First-principles data

1. methylated amorphous SiO2 (a model of SiOCH), with 2.8 Si-CH3 and 1.4 OH per nm², carrying the product of O-H* + Ru(cymene)(chd) → O-Ru(cymene)(chd·H)*, H2 adsorbed, 1.45 nm² cell, gas at 10 Pa: transition-state theory on optB88-vdW//r2SCAN+rVV10 (remark: not checked against measurements; one patch of a glass that a learned potential made; the slab may have a lower form) log10 of the equilibrium fractional coverage of the molecular (non-dissociated) precursor state at 250 °C, ignoring its reactions -7.5
2. bare ruthenium(0001), (1-ethyl-1,4-cyclohexadiene)(ethylbenzene)ruthenium adsorbed on a full inhibitor layer of aniline (bound by aniline → C6H6N* + ½ H2; 1.9 per nm²), less one molecule per cell,, 1.57 nm² cell, gas at 10 Pa: transition-state theory on rev-vdW-DF2//r2SCAN+rVV10 (remark: not checked against measurements; with estimated vibrations) log10 of the equilibrium fractional coverage of the molecular (non-dissociated) precursor state at 250 °C, ignoring its reactions 0.0
3. amorphous Si₃N₄ surface with 4.3 NH₂ nm⁻² and 4.3 NH nm⁻², bis(cyclopentadienyl)dimethylhafnium adsorbed on a full inhibitor layer of acetylacetone (enol) (bound by Hacac + NH2* → C5H7O2* + NH3; 3.4 per nm²), 1.16 nm² cell, gas at 10 Pa: transition-state theory on r2SCAN+rVV10 (remark: not checked against measurements; one patch of a glass that a learned potential made; the slab has a lower form; with estimated vibrations) log10 of the equilibrium fractional coverage of the molecular (non-dissociated) precursor state at 250 °C, ignoring its reactions -7.5
4. bare tungsten(110), MoOF4 adsorbed on a full inhibitor layer of bis(dimethylamino)dimethylsilane (bound by SiMe2(NMe2)2 → SiC4H12N* + C2H6N*; 1.3 per nm²), 1.48 nm² cell, gas at 10 Pa: transition-state theory on rev-vdW-DF2//r2SCAN+rVV10 (remark: not checked against measurements; with estimated vibrations) log10 of the equilibrium fractional coverage of the molecular (non-dissociated) precursor state at 400 °C, ignoring its reactions -5.2
5. OH-terminated amorphous Al₂O₃ (7.2 OH nm⁻²), Mo(CO)6 adsorbed on a full inhibitor layer of butylamine (bound by BuNH2 + OH* → C4H10N* + H2O; 3.6 per nm²), less one molecule per cell,, 1.11 nm² cell, gas at 10 Pa: transition-state theory on optB88-vdW//r2SCAN+rVV10 (remark: not checked against measurements; one patch of a glass that a learned potential made; the slab has a lower form; with estimated vibrations) log10 of the equilibrium fractional coverage of the molecular (non-dissociated) precursor state at 250 °C, ignoring its reactions -5.1